First-principles data

Compound & Case & Theory & Remark & Initial-state O 1s core-level binding energy shift relative to the O average in the defect-free film [eV] & Defect-induced initial-state shift in the O 1s binding energy of the same atom [eV] \\
\hline
InGaZnO4 (amorphous) & O atom (bonded to 1 In and 2 Ga; 3.41 Å from the defect) at an O vacancy (charge +2; the missing O was bonded to 2 Ga and 1 Zn; nearest metals Ga at 2.3 Å, Zn at 2.6 Å, Ga at 3.0 Å, Ga at 3.4 Å and Zn at 3.4 Å) & r2SCAN meta-GGA & not checked against measurements; a learned potential made the glass; without the cell's charged background, about 0.2 eV higher per unit of positive charge; with the core hole its sign may differ & 0.05 & 0.13 \\